In4SbAlN6 in P3m1, trigonal
functional: DFT-PBEsol
DOS within ~0.4 eV of EF: 0.152 states/eV per atom

Ti3HfSi2Ge2 in Pm, monoclinic, uniaxial [100] strain of +1%
functional: DFT-r2SCAN
DOS within ~0.2 eV of EF: 0.259 states/eV per atom